First-principles data

H/Si(110) (H-capped everywhere but the reacting site), band of the antisymmetric deformation of CH3 bonded to Si (2 modes per cell) at the reacting site after the step SiH3CH3(g) → SiH2CH3* + H* (at two bonded surface atoms (bare Ge and bare Ge)), A_cell = 1.3 nm² / r2SCAN+rVV10 (remark: the product may have lower forms) / harmonic vibrational frequency (intensity-weighted average): 1443 cm⁻¹ / harmonic wavenumber after deuteration (H → D): 1042 cm⁻¹